Simulation summary

According to DFT-PBEsol, Zr8NiPdGa2 (P422) has a density of states within about 0.4 eV of the Fermi level of 1.183 states/eV per atom.